orthorhombic HoPS [Pnma, no. 62] by r2SCAN → hole effective mass along the a axis 0.38 m_0, m<sub>h</sub>* (∥ b) 0.61 m_0, hole mass parallel to the c-axis 2.5 m_0
monoclinic Hg<sub>2</sub>SnS<sub>2</sub>Br<sub>2</sub> [P2<sub>1</sub>/c, no. 14] by r²SCAN+rVV10 → m<sub>h</sub>* (∥ b) 1.2 m_0, hole effective mass at 15 degrees from the direction perpendicular to the bc plane 1.9 m_0, m<sub>h</sub>* (15° from c) 3.7 m_0
monoclinic BaPd(SeO<sub>3</sub>)<sub>2</sub> [C2/c, no. 15] by r2SCAN → m<sub>h</sub> at 28° to [100] 1.5 m_0, m<sub>h</sub>* (∥ b) 2.7 m_0, hole mass 28° off the ab-plane normal 3.3 m_0
monoclinic K<sub>2</sub>MoH<sub>7</sub> [C2/c, no. 15] by r2SCAN → hole mass parallel to the c-axis 0.80 m_0
monoclinic C<sub>9</sub>H<sub>19</sub>ClN<sub>2</sub>O<sub>2</sub>S<sub>2</sub>Si [Pc, no. 7] by r²SCAN+rVV10 → hole mass parallel to the c-axis 2.0 m_0, m<sub>h</sub>* (∥ b) 11 m_0
rhombohedral SrSnTe<sub>2</sub> [R-3m, no. 166] by r²SCAN+rVV10 → effective hole mass parallel to the ab plane 0.39 m_0, hole mass parallel to the c-axis 0.48 m_0
monoclinic Pb<sub>2</sub>SnCl<sub>8</sub> [C2/m, no. 12] by r²SCAN+rVV10 → hole effective mass at 5 degrees from the direction perpendicular to the bc plane 1.5 m_0, m<sub>h</sub>* (5° from c) 12 m_0, m<sub>h</sub>* (∥ b) 13 m_0
EuVO2(SeO3)2 [P-1] by r2SCAN → hole effective mass at 2 degrees from the direction perpendicular to the bc plane 4.6 m_0, hole mass m<sub>h</sub> at 2° off the b-axis 14 m_0, hole mass 3° off the ab-plane normal 26 m_0
orthorhombic La<sub>2</sub>Te<sub>2</sub>S [Cmc2<sub>1</sub>, no. 36] by r²SCAN+rVV10 → hole mass parallel to the c-axis 1.4 m_0, hole effective mass along the a axis 1.5 m_0, m<sub>h</sub>* (∥ b) 9.7 m_0
MnGa2S4 [C2/c] by r2SCAN → hole mass parallel to the c-axis 5.0 m_0
rhombohedral Rb<sub>3</sub>Mn<sub>2</sub>H<sub>9</sub> [R-3c, no. 167] by r2SCAN → effective hole mass parallel to the ab plane 12 m_0, hole mass parallel to the c-axis 9.4 m_0
trigonal Cs<sub>3</sub>Cd<sub>2</sub>GeCl<sub>9</sub> [P-3m1, no. 164] by r²SCAN+rVV10 → effective hole mass parallel to the ab plane 0.71 m_0, hole mass parallel to the c-axis 0.92 m_0
C16H20Cu2MgN2O22 [P-1] by r²SCAN+rVV10 → hole effective mass along the a axis 6.2 m_0
rhombohedral Y<sub>2</sub>CSe [R3m, no. 160] by r2SCAN → effective hole mass parallel to the ab plane 0.60 m_0, hole mass parallel to the c-axis 0.90 m_0
monoclinic NpTe<sub>2</sub>Br<sub>2</sub> [C2/m, no. 12] by r²SCAN+rVV10 → hole effective mass along a direction 2° from [101] 1.3 m_0, hole effective mass along a direction 3° from [10−1] 5.0 m_0, m<sub>h</sub>* (∥ b) 7.6 m_0
CsZn4B3O9 [P2/c] by r2SCAN → m<sub>h</sub>* (⊥ bc plane) 2.4 m_0, m<sub>h</sub>* (∥ b) 4.2 m_0, hole mass parallel to the c-axis 21 m_0